IrPt2NiSi4 (Pm), -1.5% biaxial strain in the (100) plane by DFT-PBEsol -> density of states within about 0.2 eV of the Fermi level 0.243 states/eV per atom, energy relative to the unstrained cell 6.723 meV/atom, mean in-plane stress, positive in tension -4.970 GPa
CO2 (Ima2), +1% biaxial strain in the (010) plane by PBE+D3(BJ) -> energy relative to the unstrained cell 1.809 meV/atom, mean in-plane stress, positive in tension 3.130 GPa